Computed values

Compound, Symmetry, Case, Method, Remark, Density of broken bonds [per nm²], Longitudinal elastic stiffness along the plane's normal [GPa]
ScN, No. 225, "cleavage along the (211) plane, cleaved between atomic layers 0.92 Å apart, each surface terminated by both Sc and N", r2SCAN meta-GGA, -, 32.3, 444
Sc, No. 194, "cleavage along the (101̄1) plane, cut across the 2.10 Å interlayer gap", r2SCAN meta-GGA, "a lower, probably false magnetic state was set aside", 35.4, 90
IrSi, No. 62, "cleavage along the (100) plane, structure type: MnP, cell edges: b < a < c, plane spacing at cut: 0.76 Å, termination: Si (both sides)", r2SCAN meta-GGA, -, 39.3, 501
IrO₂, No. 136, "cleavage along the (110) plane, rutile phase, oxygen termination on both faces, cut through a 0.74 Å interlayer gap", r2SCAN meta-GGA, may be of another magnetic state, 10.0, 539
Y, No. 194, "cleavage along the (0001) plane, cut across the 2.85 Å interlayer gap", r2SCAN meta-GGA, "a lower, probably false magnetic state was set aside", 25.5, 76
Ge, Fd-3m, "cleavage on the (111) plane, cut between atomic planes 2.46 Å apart", r2SCAN meta-GGA, -, 7.2, 160
TiSi2, Fddd, "cleavage on the (111) plane, C54 structure, axes b < a < c, cut between atomic planes 0.93 Å apart, with Si outermost on both sides", r2SCAN meta-GGA, -, 48.8, 308